{"formula": "fluorinated monoclinic HfO2(001), with 7.6 bridging F per nm²", "case": "F atom (bonded to Cl; F-Cl 1.66 Å) of intact adsorbed ClF3, coverage 0.95 per nm²", "xc": "HSE06 ΔSCF on r²SCAN+rVV10 geometries", "remark": "its lab check passed, but had no case like this; one of several forms of this termination; the surface is metastable, as it has a lower form; at best metastable, as a reacted form is lower; less sure, as electrons probably drifted into a level that the hole pulls down", "F 1s core ionization energy (relative to the vacuum level of the surface with no adsorbate, calibrated using one experimental peak) [eV]": 692.91}
{"formula": "clean wurtzite ZnO(10-10)", "case": "F atom (in ClF2; bonded to Cl, and to Zn of the surface) of reacted ClF3 (split into ClF2 (on O and Zn) and F (on Zn)), surface coverage 0.75 nm⁻²", "xc": "r²SCAN ΔSCF on r²SCAN+rVV10 geometries", "remark": "its lab check passed, but had no case like this; other products may be lower; less sure, as electrons probably drifted into a level that the hole pulls down", "F 1s core ionization energy (relative to the vacuum level of the surface with no adsorbate, calibrated using one experimental peak) [eV]": 689.83}
{"formula": "bare Si0.5Ge0.5(100) in the p(2×2) buckled-dimer reconstruction", "case": "F atom (bonded to Si of the surface) of reacted WF6 (split into F5W (on Ge and Si) and F (on Si)), surface coverage 0.82 nm⁻²", "xc": "r²SCAN ΔSCF on r²SCAN+rVV10 geometries", "remark": "its lab check passed, but had no case like this; one random arrangement of the alloy; other products may be lower; less sure, as electrons probably drifted into a level that the hole pulls down", "F 1s core ionization energy (relative to the vacuum level of the surface with no adsorbate, calibrated using one experimental peak) [eV]": 690.28}
{"formula": "bare (111)-oriented platinum surface", "case": "F atom (in F5W; bonded to W; F-W 1.87 Å) of the adsorbed product of the step WF6 → WF5* + F*, surface coverage 0.94 nm⁻²", "xc": "PBEsol ΔSCF on r²SCAN+rVV10 geometries", "remark": "its lab check passed, but had no case like this; the program warned about the relaxation's electronic state; the product may have lower forms; a charge-transfer final state, so the main line may lie higher", "F 1s binding energy (referenced to the Fermi level, calibrated to one measured line) [eV]": 683.61}
{"formula": "distorted cubic TaN(100) without adsorbates", "case": "F atom (in CF2; bonded to C; one of 2 alike) of reacted CF3 (split into CF2 (on Ta) and F (on Ta)), surface coverage 0.65 nm⁻²", "xc": "r²SCAN ΔSCF on r²SCAN+rVV10 geometries", "remark": "its lab check passed, but had no case like this; the thin slab distorts; the surface is metastable, as it has a lower form; the slab is probably too thin, so it may be 0.4 eV off; other products may be lower", "F 1s binding energy (referenced to the Fermi level, calibrated to one measured line) [eV]": 685.42}
{"formula": "F/a-Al2O3 at 7.2 F atoms nm⁻²", "case": "surface F atom (bonded to 2 Al; level with the adsorbate-free surface's top heavy atom) beside reacted SiHCl3 (split into Cl2HSi (on O) and Cl (on Al)), surface coverage 0.90 nm⁻²", "xc": "HSE06 ΔSCF on r²SCAN+rVV10 geometries", "remark": "its lab check passed, but had no case like this; one small patch, and a learned potential made the glass; the surface is metastable, as it has a lower form; other products may be lower", "F 1s core ionization energy (relative to the vacuum level of the surface with no adsorbate, calibrated using one experimental peak) [eV]": 692.46}
{"formula": "β-Ga2O3(010), fluorinated to 2.9 nm⁻² terminal and 8.7 nm⁻² bridging F", "case": "surface F atom (bonded to Ga, and to Si of the adsorbate; 0.1 Å below the adsorbate-free surface's top heavy atom) beside reacted SiMe3Cl (split into C3H9Si (on F) and Cl (on Ga)), surface coverage 0.73 nm⁻²", "xc": "PBEsol ΔSCF on r²SCAN+rVV10 geometries", "remark": "its lab check passed, but had no case like this; the surface is metastable, as it has a lower form; other products may be lower", "F 1s core ionization energy (relative to the vacuum level of the surface with no adsorbate, calibrated using one experimental peak) [eV]": 692.73}
{"formula": "bare, unpassivated (110) InP", "case": "F atom (bonded to In of the surface) of reacted NF3 (split into N (on In and P), 2 × F (on P) and F (on In)), surface coverage 0.68 nm⁻²", "xc": "PBEsol ΔSCF on r²SCAN+rVV10 geometries", "remark": "its lab check passed, but had no case like this; other products may be lower", "F 1s core ionization energy (relative to the vacuum level of the surface with no adsorbate, calibrated using one experimental peak) [eV]": 687.70}
{"formula": "AlN(0001) with 3/4 ML of F (1 ML = one per top-layer Al atom)", "case": "surface F atom (bonded to Al, and to Mo of the adsorbate; 0.1 Å below the adsorbate-free surface's top heavy atom) beside intact adsorbed MoO2Cl2, surface coverage 1.00 nm⁻²", "xc": "r²SCAN ΔSCF on r²SCAN+rVV10 geometries", "remark": "its lab check passed, but had no case like this; the slab has an unscreened polarization field; the slab's own field lowers the top's lines by roughly 0.55 eV against the substrate's; a bond of the surface opens", "F 1s core ionization energy (relative to the vacuum level of the surface with no adsorbate, calibrated using one experimental peak) [eV]": 691.78}
{"formula": "bare (110)-oriented tantalum surface", "case": "F atom (bonded to 3 Ta of the surface; one of 3 alike) of reacted ClF3 (split into Cl (on Ta) and 3 × F (on Ta)), surface coverage 0.81 nm⁻²", "xc": "r²SCAN ΔSCF on r²SCAN+rVV10 geometries", "remark": "its lab check passed, but had no case like this; other products may be lower", "F 1s binding energy (referenced to the Fermi level, calibrated to one measured line) [eV]": 685.46}
{"formula": "bare Cu2O(111)", "case": "F atom (in C5HF6O2; bonded to C; one of 6 alike) of reacted hexafluoroacetylacetone (enol) (split into C5HF6O2 (on Cu) and H (on O)), coverage 0.81 per nm²", "xc": "HSE06 ΔSCF on r²SCAN+rVV10 geometries", "remark": "its lab check passed, but had no case like this; another termination may be more stable; the surface is metastable, as it has a lower form; includes a rearrangement of the slab; other products may be lower; less sure, as electrons probably drifted into a level that the hole pulls down", "F 1s core ionization energy (relative to the vacuum level of the surface with no adsorbate, calibrated using one experimental peak) [eV]": 693.25}
{"formula": "Ru(0001)-(1×1)-H with H in all fcc hollows", "case": "F atom (bonded to Si; one of 2 alike) of intact adsorbed SiF2, surface coverage 0.99 nm⁻²", "xc": "PBEsol ΔSCF on r²SCAN+rVV10 geometries", "remark": "its lab check passed, but had no case like this; a bond of the surface opens", "F 1s binding energy (referenced to the Fermi level, calibrated to one measured line) [eV]": 685.53}